crystal; space group; case; method; remark; result
4H-silicon carbide; P63mc; Ru_i, at the global minimum of its migration energy profile; PBEsol; "a rival form or path lies close; not checked against measurements"; "P_min (q = 0), lowest principal value of the elastic dipole tensor Pij (P > 0 for expansion) 22.1 eV; intermediate eigenvalue of the elastic dipole tensor in charge state 0 (positive for lattice expansion) 23.4 eV; largest eigenvalue of the defect force-dipole tensor at charge 0 (positive when the defect expands the lattice) 30.8 eV"
baddeleyite-type hafnium oxide; -; F_i–Ti_Hf, charge-state-specific ground-state geometry; HSE06; not checked against measurements; "algebraically smallest eigenvalue of Pij, the elastic dipole tensor, in the -1 charge state with EF at the valence-band edge (positive if the crystal expands) -6.4 eV; P2 (principal elastic dipole components ordered P1 ≤ P2 ≤ P3, positive = expansive), q = -1, EF = E_VBM -2.7 eV; largest elastic dipole eigenvalue at charge -1, Fermi energy at the valence-band maximum (positive if the lattice expands) -0.9 eV"
theta-alumina; -; N_O–F_O, charge-state-specific ground-state geometry; HSE06; not checked against measurements; "P_min (q = 0), lowest principal value of the elastic dipole tensor Pij (P > 0 for expansion) 4.4 eV; intermediate eigenvalue of the elastic dipole tensor in charge state 0 (positive for lattice expansion) 5.4 eV; largest eigenvalue of the defect force-dipole tensor at charge 0 (positive when the defect expands the lattice) 6.6 eV"
wurtzite aluminum nitride; P63mc; O_N–Ge_Al, charge-state-specific ground-state geometry; r²SCAN; not checked against measurements; "P_min (q = 0), lowest principal value of the elastic dipole tensor Pij (P > 0 for expansion) 3.4 eV; intermediate eigenvalue of the elastic dipole tensor in charge state 0 (positive for lattice expansion) 3.4 eV; largest eigenvalue of the defect force-dipole tensor at charge 0 (positive when the defect expands the lattice) 16.1 eV"
monoclinic InGaZnO4 (IGZO); P2/m; O_i–O_i, cation-ordered structure, lowest-energy configuration for each charge state; HSE06; "the pair may not be bound; not checked against measurements"; "P_min (q = 0), lowest principal value of the elastic dipole tensor Pij (P > 0 for expansion) 16.4 eV; intermediate eigenvalue of the elastic dipole tensor in charge state 0 (positive for lattice expansion) 20.5 eV; largest eigenvalue of the defect force-dipole tensor at charge 0 (positive when the defect expands the lattice) 29.4 eV"
diamond cubic silicon; -; V_Si–Sn_Si, charge-state-specific ground-state geometry; HSE06; the spin is unsure; "P_min (q = 0), lowest principal value of the elastic dipole tensor Pij (P > 0 for expansion) -18.5 eV; intermediate eigenvalue of the elastic dipole tensor in charge state 0 (positive for lattice expansion) -0.8 eV; largest eigenvalue of the defect force-dipole tensor at charge 0 (positive when the defect expands the lattice) -0.8 eV"